DFT results

Pt₅Ni₄ [C2/m, monoclinic]
functional: HSE06 hybrid DFT
remark: doubtful: it includes the strain energy of another functional's geometry
ΔHf: -0.28 eV/atom

Pb₄CdS₅ [Immm, orthorhombic]
functional: MACE-MPA-0 (machine-learned potential)
ΔHf: -0.52 eV/atom

Sb2SSeTe [C2/m], sheet, 1 layer
functional: DFT-LDA
ΔHf: -0.19 eV/atom

CrB-type NbB
functional: HSE06 hybrid DFT
remark: doubtful: it includes the strain energy of another functional's geometry
ΔHf: -0.93 eV/atom